formula	symmetry	system	functional	remark	result	measured
La2ScAl3O9	Cmmm, orthorhombic	-	MACE-MPA-0 (machine-learned potential)	-	volume 11 Å³ per atom	-
Li5FeSi2O8	C2, monoclinic	-	PBE+U	-	volume 11 Å³ per atom	-
LaZrBr2	R3m	-0.5% biaxial strain in the (0001) plane	LDA	doubtful: the average over energy may be far from the value at the Fermi level itself, and can even change the other way	density of states within about 0.2 eV of the Fermi energy 1.101 states/eV per atom	-
zinc-blende cadmium selenide	-	-	PBEsol0	-	theoretical bandgap energy 1.9 eV	band gap = 1.7 eV (sphalerite, 300 K, direct)
Y2ScInN4	Cmme, orthorhombic	-	PET-OMat-S+D3(BJ) (machine-learned potential)	-	Voigt–Reuss–Hill shear modulus 110.0 GPa; E_Hill 270.4 GPa; highest Γ-point phonon frequency of the simulation cell 609.9 1/cm; E − E(I-4m2 ordering) -1.669 meV/atom; Poisson's ratio (Hill) 0.229; polycrystalline longitudinal sound velocity 7.123 km s⁻¹	-
tungsten diselenide (WSe2)	-	2D form	PBE	-	theoretical direct gap Eg,dir 1.550 eV	-
Ni2OSBr2	Pmm2	at 3 GPa	rev-vdW-DF2	-	largest Br–ligand distance in the first coordination shell 2.398 Å; (V − V0)/V0 -7.008 %	-
LaBiFe2O6	R3, rhombohedral	+1.6% (0001) biaxial strain	PBEsol	-	density of states within about 0.2 eV of the Fermi energy 0.448 states/eV per atom; spin polarization near EF -99.86 %; largest on-site spin moment 3.285 μ_B	-
InGaPAs	Pmn2_1, orthorhombic	-1% (001) biaxial strain	PBE	-	volume 25 Å³ per atom	-
InAlO3	R3c, rhombohedral	-	WC	-	mh* (harmonic average over directions) 2.812 m_e	-
Sc4InN5	C2/m	-	r2SCAN	-	theoretical direct gap Eg,dir 1.682 eV	-
LiAuSb	P-43m, cubic	-	PBEsol	-	theoretical bandgap energy 0.0 eV	-